Calculated properties

With DFT (r2SCAN), we obtain for an In atom (with a share of the trapped electrons; neighbours O at 2.20, 2.20, 2.25 and 2.30 Å; nearest metal Zn at 2.60 Å; 1.84 Å from the defect) at an O vacancy (charge 0; the missing O was bonded to 1 In and 2 Zn; nearest metals Zn at 1.7 Å, In at 1.8 Å, Zn at 2.4 Å, In at 3.5 Å and In at 3.5 Å) in amorphous InZnO_x (In/Zn = 2/1) (remark: not checked against measurements; a learned potential made the glass; includes a lasting rearrangement of the glass; with the core hole its sign may differ) an initial-state In 1s binding energy relative to the average for indium in the defect-free film of 0.31 eV and an In 1s BE shift (initial state only, same atom, defective minus pristine) of 0.22 eV.